Calculated properties

slab model of the tetragonal HfO2 (100) surface (P42/nmc, free-standing, 8 cation layers), orientation referred to a 3.6 Å × 3.6 Å × 5.2 Å cell, in-plane strain ε_xx = ε_yy = -3%, uncovered faces; HSE06 on r2SCAN+rVV10 geometries (remark: not checked against measurements; the film left that phase as it relaxed, and what it became depends on the search); surface excess energy per unit area, averaged over both sides and referenced to the equally strained crystal: 0.991 J m⁻²; energy with respect to strain-free monoclinic bulk (P21/c): 493.2 meV per cation; abs(E_vac(top face) − E_vac(bottom face)): 0.00 eV